DFT results

C3Ge2Si3 (space group Pm, monoclinic), substitutional B on the C site (B_C) (site 1 of 3), 1 out of 12 by HSE06 hybrid DFT -> electronic DOS in a window of about ±0.4 eV centered on the Fermi energy 0.085 states/eV per atom
Sc5GeSe5 (space group C2/m), (100) surface, 17.1 Å film by r2SCAN meta-GGA -> specific surface energy 1.31 J/m2